{"formula": "amorphous SiO2 with 4.1 OH/nm²", "case": "reaction [C2H3O2]* + Mo(NMe2)4 → NMe2* + [C2H3O2]Mo(NMe2)3 (Mo(NMe2)4 = tetrakis(dimethylamido)molybdenum) at a full inhibitor layer of acetic acid (bound by AcOH + OH* → C2H3O2* + H2O; 3.4 per nm²), less one molecule per cell,, 1.45 nm² cell", "xc": "optB88-vdW//r2SCAN+rVV10", "remark": "not checked against measurements; from a constrained structure, not a true saddle; one patch of a glass that a learned potential made; the slab has a lower form", "E_TS − E(separated reactants) [eV]": -0.24, "ΔE‡ (from the adsorbed state) [eV]": 0.74}
{"formula": "m-HfO2(-111), clean before modification, with 3.1 O nm⁻² converted to 2 Br each", "case": "reaction O(surface) + 2 HBr(g) → 2 Br(surface) + H2O(g), 1.31 nm² cell", "xc": "RPBE//r2SCAN+rVV10", "remark": "not checked against measurements", "ΔE_r averaged over coverage from 0 to this value [eV]": -0.67, "mean energy change of the reaction on going from 1.5 nm⁻² to this coverage [eV]": -0.14}
{"formula": "4H-SiC", "sg": "P63mc", "case": "interstitial Mo, in its lowest form at each charge", "xc": "DD-r2SCAN", "remark": "the spin is unsure; not checked against measurements", "lowest principal elastic dipole moment at charge +2 and E_F = E_v (positive sign: defect expands the lattice) [eV]": 9.2, "P_2 (principal elastic dipole components ordered P_1 ≤ P_2 ≤ P_3, positive = expansive), q = +2, E_F = E_VBM [eV]": 25.5, "elastic dipole tensor, max. principal value (q = +2, E_F at VBM, > 0 for expansion) [eV]": 30.2}
{"formula": "β-Si3N4", "sg": "P63/m", "case": "P on Si's site, net spin 0 μB at charge -1 and 1 μB at charge -2", "xc": "HISS + one-dimensional multiphonon theory with HSE06 coupling", "remark": "it has rearranged away from the named sites; one charge is never the lowest (negative U); from an extrapolated curve; such values missed their lab check badly, and real capture can be far faster", "electron capture cross section by direct multiphonon emission at 300 K for the defect in charge state -1 [cm²]": 8.2e-21}
{"formula": "the gas-phase dissociative electron attachment e⁻ + In(CH2tBu)Cl2 → InCl2 + CH2tBu⁻", "xc": "r2SCAN-D4//ωB97X-D3(BJ)", "remark": "not checked against measurements", "E_th (thermochemical, 0 K) [eV]": 2.42}
{"formula": "cubic Ni", "sg": "Fm-3m", "case": "Ta(Ni)", "xc": "DFT-PBEsol", "remark": "the same calculation in RPBE missed its lab check", "relaxation volume [Å^3]": 6.3, "strain derivative of the formation energy under tensile biaxial strain in the (111) plane [meV/%]": -127, "dE_f/dε (uniaxial stress ∥ [100], tensile ε > 0) [meV/%]": -25}
{"formula": "bcc Mo Σ5 (310)[001] symmetrical tilt grain boundary with Mg impurity", "case": "substituting on the most open Mo site, one solute atom per 0.78 nm²", "xc": "DFT (r2SCAN)", "remark": "this method missed its lab check", "E_seg vs. substitutional solute in bulk Mo (E_seg < 0: segregation favored) [eV]": -0.23}
{"formula": "amorphous InGaZnO4 of low density (4.75 g/cm³)", "case": "In atom (bonded to 4 O; to 5 O without the defect; 2.27 Å from the defect) at an O vacancy (charge 0; the missing O was bonded to 3 In; nearest metals In at 1.8 Å, In at 1.9 Å, In at 2.3 Å, Ga at 3.2 Å and Zn at 3.6 Å)", "xc": "LAK on r2SCAN geometries", "remark": "such values missed their lab check, which had only other elements; a learned potential made the glass", "nuclear quadrupole interaction constant C_Q(¹¹⁵In) [MHz]": -332}
{"formula": "the aqueous equilibrium [MnCl(H2O)5]²⁺ + Cl⁻ ⇌ [MnCl2(H2O)4]⁺ + H2O", "xc": "PBE0-D3(BJ)/SMD//B3LYP-D4 with no outer waters", "remark": "the same calculation in ωB97M-V/SMD missed its lab check; the method's mean absolute error on like measurements is 8.8 log units", "log10 of the stability constant at 25 °C": 13.5}
{"formula": "amorphous TiO2 with 4.1 OH/nm²", "case": "reaction Ru(tmm)(CO)3 → Ru(tmm)(CO)2* + CO (Ru(tmm)(CO)3 = tricarbonyl(trimethylenemethane)ruthenium) at a full inhibitor layer of aniline (bound by aniline + OH* → C6H6N* + H2O; 2.7 per nm²), 1.46 nm² cell", "xc": "optB88-vdW//r2SCAN+rVV10", "remark": "not checked against measurements; from a constrained structure, not a true saddle; one patch of a glass that a learned potential made", "E_TS − E(separated reactants) [eV]": 0.54, "ΔE‡ (from the adsorbed state) [eV]": 1.63, "transition-state energy difference between the inhibited and uninhibited surfaces (inhibited − uninhibited, each at its best site) [eV]": -0.18}
{"formula": "the aqueous reaction H2O + [Si(O)(OH)2(OSiH3)]⁻ → SiH3(OH) + [Si(O)(OH)3]⁻", "case": "undissociated molecules at 1 mol/L in pure water, no explicit solvent", "xc": "r2SCAN-D4/SMD//B3LYP-D4", "remark": "checked against only a few measurements", "G(products) − G(reactants) at 25 °C [kJ/mol]": 7.2}
{"formula": "gas-phase reaction Ti(nBu)(NMe2)3 → TiH(NMe2)3 + C4H8", "case": "C4H8: 1-butene", "xc": "ωB97M-V//PBE0-D3(BJ)", "remark": "not checked against measurements", "reaction enthalpy ΔH_r at T = 298 K [kJ/mol]": 111.6, "Gibbs free energy change of the reaction at 298 K and 1 bar [kJ/mol]": 60, "Gibbs free energy change of the reaction at 500 K and 1 bar [kJ/mol]": 22, "Gibbs free energy change of the reaction at 700 K and 1 bar [kJ/mol]": -15}
{"formula": "alpha-Al2O3", "sg": "R-3c", "case": "(N(O) + N(O)) complex, charge 0, C1 symmetry, atom: one of the defect's two N, with 1 N and 4 Al as neighbours", "xc": "DFT (r2SCAN)", "on-site force constant along the stiffest axis (all other atoms fixed) [eV/Å²]": 29.7, "intermediate principal value of the onsite force-constant tensor Φ_ii (all other atoms clamped) [eV/Å²]": 21.6, "minimum principal value of the onsite force-constant tensor Φ_ii (all other atoms clamped) [eV/Å²]": 11.5}
{"formula": "cubic V3Si", "sg": "Pm-3n", "case": "randomly distributed Si vacancies, 6.2 per 100 lattice sites, or 25% of the Si sites", "xc": "r2SCAN on PBEsol geometries", "remark": "many defects may have changed form on relaxing", "approx. V share of PDOS(E_F) [%]": 100, "approx. Si share of PDOS(E_F) [%]": 0.0}
{"formula": "amorphous AlOF (a-AlOF)", "case": "reaction Al* + 3 F* + 2 Zn(C2H5)2(g) → Al vacancy + AlF(C2H5)2(g) + 2 ZnF(C2H5)(g) at a top Al atom (originally bonded to 4 F and 2 O), in a rebuilt form of the surface, 1.39 nm² cell", "xc": "HSE06-D3(BJ)//r2SCAN+rVV10", "remark": "r2SCAN+rVV10 missed its lab check on which materials etch; one site of one small amorphous model", "ΔE_overall per atom removed [eV]": 6.58}
{"formula": "the gas-phase dissociative ionization e⁻ + Si(OH)(OtBu) → Si(OH)⁺ + OtBu + 2 e⁻", "xc": "B2GP-PLYP-D3(BJ)//ωB97X-D3(BJ)", "remark": "not checked against measurements", "E_th (thermochemical, 0 K) [eV]": 11.48}
{"formula": "second intermediate in the aqueous cleavage of the Si-Si bond of SiH(SiH3)2-SiH3 (a cluster model of silicon) by OH⁻ with N(CH3)4⁺", "case": "3 further explicit waters, etchant at 1 mol/L, its parts already together, associative path; at this point: with the bond broken and a new group on the center", "xc": "ωB97M-V/SMD//B3LYP-D4", "Wiberg bond index of the Si–Si bond to the leaving group": 0.03, "partial charge on the central Si from IAO population analysis [e]": 0.64, "net atomic charge of the leaving Si from IAO population analysis [e]": -0.22, "Si-O Wiberg bond order (new bond)": 0.75}
{"formula": "third transition state in the aqueous cleavage of the Si-F bond of Si(OSiH3)3-F (a cluster model of fluorinated SiO2) by water", "case": "3 further explicit waters, in pure water, associative path; at this point: H transfer", "xc": "ωB97M-V/SMD//B3LYP-D4", "Wiberg index of the scissile Si–F bond to the leaving group": 0.50, "partial charge on the central Si from IAO population analysis [e]": 1.91, "net atomic charge of the leaving F from IAO population analysis [e]": -0.64}
{"formula": "Zn/Zr co-doped zinc-blende AlN (4.17% Zn and 4.17% Zr, as fractions of cation sites)", "case": "stress-free, one quasi-random Al44Zn2Zr2N48 cell", "xc": "DFT-PBEsol", "remark": "not checked against measurements", "energy difference from the wurtzite phase, E − E_wurtzite [meV per formula unit]": 55.8}
{"formula": "gaseous Te(OMe)2⁺", "case": "doublet, cation of: dimethoxotellurium", "xc": "ωB97X-D3(BJ)", "ZPE [eV]": 2.284}
{"formula": "the gas-phase dissociation NiFCl⁺ → NiCl + F⁺", "xc": "ωB97M-V//ωB97X-D3(BJ)", "remark": "not checked against measurements; a ground state's spin is unsure; an electronic state is unsure", "fragmentation energy at 0 K [eV]": 10.35}
{"formula": "the gas-phase dissociative electron attachment e⁻ + MoO2Cl2(NMe3) → MoO2Cl(NMe3)⁻ + Cl", "xc": "PBE0-D3(BJ)//ωB97X-D3(BJ)", "remark": "not checked against measurements; a ground state's spin is unsure", "E_th (thermochemical, 0 K) [eV]": 2.39}
{"formula": "a Si dangling bond (backed by two Si and one O) near the interface of Al2O3 on Si(001)", "case": "0.6 Å into the Si from interface 2, the lower (001) face of Si against Al2O3, total charge 0, reaction: Si-H → bare Si + H in a nearby bond", "xc": "HISS", "remark": "one path at one site in one model; the same calculation in HSE06 missed its lab check", "forward activation energy [eV]": 2.97, "E_a,rev [eV]": 0.73, "energy change of the reaction (products minus reactants) [eV]": 2.24}
{"formula": "reaction C2H4* → 2 CH2* on Mo/Si-terminated tetragonal MoSi2(110)", "xc": "rev-vdW-DF2", "remark": "not checked against measurements", "reaction energy with each species adsorbed separately [eV]": 0.04}